[r2SCAN] ZrTi2NiIr2Al3 (Amm2): reflectance trough wavelength = 480 nm, reflectivity at the dip = 50 %
[r2SCAN+rVV10] Ag2AuSiTe4 (I-42m): reflectance trough wavelength = 490 nm, reflectivity at the dip = 25 %
[r2SCAN] Ru2AlGe (P4/mmm): reflectance trough wavelength = 710 nm, reflectivity at the dip = 22 %
[r2SCAN] WCr4Ga (F-43m): reflectance trough wavelength = 570 nm, reflectivity at the dip = 58 %
[r2SCAN] La2Mg3Zn3Ge3 (P-62m): reflectance trough wavelength = 420 nm, reflectivity at the dip = 53 %
[r2SCAN] CaAu2Zn2Ga (P-3m1): reflectance trough wavelength = 420 nm, reflectivity at the dip = 69 %
[r2SCAN] BaIrSnGe (P4/nmm): reflectance trough wavelength = 440 nm, reflectivity at the dip = 36 %
[r2SCAN] LiNb2O5 (Cmcm): reflectance trough wavelength = 520 nm, reflectivity at the dip = 6 %